crystal, symmetry, system, functional, remark, result
Nb3Rh, Pm-3n, "Sc substituting for Nb, 1 in 24", r2SCAN, -, density of states N(E) averaged over approximately EF ± 0.4 eV 0.768 states/eV per atom
Ge₄SiC, I-4m2, "Ga at the Ge position (next to 2 C and 2 Ge), 1 in 20", LDA, -, density of states N(E) averaged over approximately EF ± 0.4 eV 0.126 states/eV per atom
YNb₂Pd₉, I4/mmm, "Co at the Pd position (site 1 of 4), 1 in 18", r2SCAN, -, density of states N(E) averaged over approximately EF ± 0.4 eV 0.438 states/eV per atom; spin polarization near EF -11.00 %; total spin magnetic moment of the cell 1.728 Bohr magnetons; max. atomic spin moment ms 1.887 Bohr magnetons
Sn₅Te₆, C2/m, "In at the Sn position (site 1 of 3), 1 in 15", rVV10, -, density of states N(E) averaged over approximately EF ± 0.4 eV 0.498 states/eV per atom
A15 V3Pd, Pm-3n, "Zn substituting for V, 4.17% Zn", r2SCAN, -, density of states N(E) averaged over approximately EF ± 0.4 eV 1.140 states/eV per atom
TiSnS₂Se₂, Cm, "P at the S position (site 3 of 3), 1 in 12", PBEsol, -, density of states N(E) averaged over approximately EF ± 0.4 eV 0.317 states/eV per atom
C14 Laves phase Na₂Ba, P6₃/mmc, "neutral Na-site vacancy (site 1 of 2), 36-atom cell", PBEsol, -, density of states N(E) averaged over approximately EF ± 0.4 eV 0.854 states/eV per atom
YMnAlS4, Imma, "Ga substituting for Al, 1 in 4", PBEsol, "not the ground state; doubtful: the moment doesn't fit the electron count, so bands are partly filled on this k-mesh", density of states N(E) averaged over approximately EF ± 0.4 eV 0.186 states/eV per atom; spin polarization near EF 58.22 %; total spin magnetic moment of the cell 19.32 Bohr magnetons; max. atomic spin moment ms 4.224 Bohr magnetons
silver arsenate, P-43n, "Hg at the Ag position, 1 in 12", PBEsol, -, density of states N(E) averaged over approximately EF ± 0.4 eV 0.070 states/eV per atom
MgAgAs-type ErPtSb, -, -, PBEsol, -, density of states N(E) averaged over approximately EF ± 0.4 eV 1.800 states/eV per atom; spin polarization near EF -84.36 %; max. atomic spin moment ms 2.661 Bohr magnetons
Nb₂Pt₃, C2/m, "Fe at the Pt position (next to 8 Nb and 4 Pt), 1 in 21", HSE06, -, density of states N(E) averaged over approximately EF ± 0.4 eV 0.497 states/eV per atom
TaW₃S₇Te, P3m1, "Se at the S position (site 3 of 7), 1 in 28", TASK, -, density of states N(E) averaged over approximately EF ± 0.4 eV 0.191 states/eV per atom
Co₄LiZnGe₂, P4/mmm, -, HSEsol, -, density of states N(E) averaged over approximately EF ± 0.4 eV 0.197 states/eV per atom
Ti₁₀Si₇, P-31m, "Ga at the Si position (12-fold site), 1 in 14", r2SCAN+D3(BJ)-ATM, -, density of states N(E) averaged over approximately EF ± 0.4 eV 0.702 states/eV per atom
La₂InGe₂, P4/mbm, -, optB86b-vdW, -, density of states N(E) averaged over approximately EF ± 0.4 eV 0.479 states/eV per atom
La4Sb3O4, C2, "neutral La vacancy (site 2 of 3), 33-atom cell", BLYP, -, density of states N(E) averaged over approximately EF ± 0.4 eV 0.288 states/eV per atom
Sb3Se2, R-3m, "neutral Sb interstitial, 35-atom cell", v2-sregTM, -, density of states N(E) averaged over approximately EF ± 0.4 eV 0.360 states/eV per atom
BaFe₂Ga₅, C2/m, -, r2SCAN, -, density of states N(E) averaged over approximately EF ± 0.4 eV 0.532 states/eV per atom; spin polarization near EF -43.84 %; max. atomic spin moment ms 2.159 Bohr magnetons
AgCu2, Fd-3m, -, PBEsol, -, density of states N(E) averaged over approximately EF ± 0.4 eV 0.316 states/eV per atom
Sc₄Rh₂PtGa, R-3m, "neutral Sc-site vacancy (14-fold site), 32-atom cell", SG4, -, density of states N(E) averaged over approximately EF ± 0.4 eV 0.543 states/eV per atom
Hf₂Pd₂Cu₂InGa, P-4m2, "neutral In-on-Ga antisite, 32-atom cell", HSE06, -, density of states N(E) averaged over approximately EF ± 0.4 eV 0.276 states/eV per atom
Sr₂AgCu₃As₄, P-4m2, -, PBEsol, -, density of states N(E) averaged over approximately EF ± 0.4 eV 0.326 states/eV per atom
ditantalum nitride, P-31m, "Cl at the N position (site 2 of 2), 1 in 9", r2SCAN, -, density of states N(E) averaged over approximately EF ± 0.4 eV 0.439 states/eV per atom
La2Ni4GeP3, Cmm2, -, PBEsol, -, density of states N(E) averaged over approximately EF ± 0.4 eV 0.536 states/eV per atom
Hf2Ta2CN3, P-3m1, -, optPBE-vdW, -, density of states N(E) averaged over approximately EF ± 0.4 eV 0.318 states/eV per atom
ScZnGaAl, Pmmm, "neutral Sc-on-Al antisite, 32-atom cell", PBEsol, -, density of states N(E) averaged over approximately EF ± 0.4 eV 0.392 states/eV per atom
BaCa₂LaAg₄, R-3m, "Sr at the Ba position, 1 in 4", r2SCAN, -, density of states N(E) averaged over approximately EF ± 0.4 eV 0.682 states/eV per atom
D022 niobium trialuminide, -, "Fe at the Nb position, 1 in 9", PBEsol, -, density of states N(E) averaged over approximately EF ± 0.4 eV 0.219 states/eV per atom; spin polarization near EF -9.12 %; total spin magnetic moment of the cell 1.991 Bohr magnetons; max. atomic spin moment ms 1.855 Bohr magnetons
ZrPd₁₄Bi, P4/mmm, "neutral Pd-site vacancy (site 2 of 5), 32-atom cell", PBEsol, -, density of states N(E) averaged over approximately EF ± 0.4 eV 0.995 states/eV per atom
InCrO2, R-3m, "Hg substituting for In, 1 in 7", rMS-RPBEl, -, density of states N(E) averaged over approximately EF ± 0.4 eV 0.223 states/eV per atom; spin polarization near EF 81.16 %; total spin magnetic moment of the cell 20.18 Bohr magnetons; max. atomic spin moment ms 2.851 Bohr magnetons
Y₂Pd₄GaSn₃, P-4m2, "neutral Pd-site vacancy (site 3 of 3), 30-atom cell", HISS, -, density of states N(E) averaged over approximately EF ± 0.4 eV 0.412 states/eV per atom
NbWRuCo₅, Pmm2, "neutral W-on-Nb antisite, 32-atom cell", TM, -, density of states N(E) averaged over approximately EF ± 0.4 eV 0.842 states/eV per atom